ordered Si0.75Ge0.25C (P-43m) was studied in DFT-PBE, where its calculated band gap equals 1.6 eV.
Within PBE0@PBE, a nanosheet of In5GaSe6 (remark: doubtful) is found to have an ionization potential of 6.7 eV.
Within rev-vdW-DF2, a sheet of Sn3GeO4 (I4mm) (2 layers) is found to have a mean distance to the nearest neighbour of 2.151 Å, a height between the outermost atoms of 7.217 Å and a mean spacing of the layers of 4.814 Å.
An Al_Sc[0] center in ScInAl2O6 (R3) (supercell size: 40 atoms, reference: pure elements) was studied in DFT-PBE, where its defect formation energy equals 1.7 eV.
ordered SnS1.25Se0.75 (Pm) was studied in LAK (remark: doubtful: it includes the strain energy of another functional's geometry), where its energy of formation equals -0.4 eV per atom.
Within DFT-PBE, SnSi2CGe2 (Cm) is found to have a density of states within about 0.2 eV of the Fermi level of 0.167 states/eV per atom.
ZrGe2SiO8 (Pm) was studied in PBE0@PBE, where its calculated band gap equals 4.2 eV.
Experiment gives GaSb (F-43m) a Poisson's ratio of 0.3 (sphalerite). GaSb-I was studied in DFT-PBE (remark: doubtful), where its Poisson's ratio (Hill average) equals 0.237.
Within r²SCAN+D3(BJ), a V_S[0] center (site 7 of 7) in ordered Ta0.75Nb0.25S1.75Se0.25 (P3m1) (supercell size: 36 atoms, reference: pure elements) is found to have a defect formation energy of 2.5 eV.
Within DFT (LDA), orthorhombic TiNiSi (100) (9.1 Å thin film) is found to have a density of states within about 0.2 eV of the Fermi level of 0.671 states/eV per atom.
Within r²SCAN+rVV10, Nb2Sn2S5ClSe2 (P3m1) (dopant pair: middle) is found to have a density of states within about 0.4 eV of the Fermi level of 0.244 states/eV per atom.
Within DFT-PBE, the (110) surface of CoPtAuCu (Pmm2) (4.4 Å film) is found to have a distance between the film's outermost nuclei of 2.487 Å.